DFT-HSE06 gives a Co atom occupying a B lattice site (Co_{B}) in BN (boron nitride) in F-43m (charge 0, spin 1, about Cs symmetry, nucleus: B with 4 N at 1.55 to 1.58 Å, 2.58 Å from the atom with the most spin, mean of 2 alike) (remark: in a test radical the isotropic part was over 25% off the all-electron value) a smallest-magnitude ¹¹B A-tensor principal component of -0.55 MHz, an intermediate-magnitude principal value of the ¹¹B hyperfine tensor of -0.79 MHz, a ¹¹B hyperfine tensor eigenvalue of largest magnitude of 3.20 MHz and a core-polarization correction to the ¹¹B Fermi-contact hyperfine coupling of 0.09 MHz.
DFT-HSE06 predicts that the B–Ti complex (B_{Mg}–Ti_{Mg}) in rock-salt magnesia (charge 0, spin 3/2, about C1 symmetry, nucleus: B with 3 O at 1.51 to 1.54 Å and 3 Mg at 2.51 to 2.54 Å, part of the defect, 3.03 Å from the atom with the most spin) (remark: a state with opposed spins is lower; the ground state is unsure; in a test radical the isotropic part was over 25% off the all-electron value) has a smallest-magnitude ¹¹B A-tensor principal component of 210 MHz, an intermediate-magnitude principal value of the ¹¹B hyperfine tensor of 212 MHz, a ¹¹B hyperfine tensor eigenvalue of largest magnitude of 248 MHz and a core-polarization correction to the ¹¹B Fermi-contact hyperfine coupling of -11.6 MHz.
DFT-HSE06 predicts that the B–B complex (B_{Al}–B_{Al}) in wurtzite aluminum nitride in P6_3mc (charge -1, spin 1/2, about C1 symmetry, nucleus: B with 3 N at 1.58 to 1.59 Å, part of the defect and with the most spin) (remark: this charge is never the stable one; in a test radical the isotropic part was over 25% off the all-electron value) has a smallest-magnitude ¹¹B A-tensor principal component of 61.6 MHz, an intermediate-magnitude principal value of the ¹¹B hyperfine tensor of 61.6 MHz, a ¹¹B hyperfine tensor eigenvalue of largest magnitude of 160 MHz and a core-polarization correction to the ¹¹B Fermi-contact hyperfine coupling of -44.5 MHz.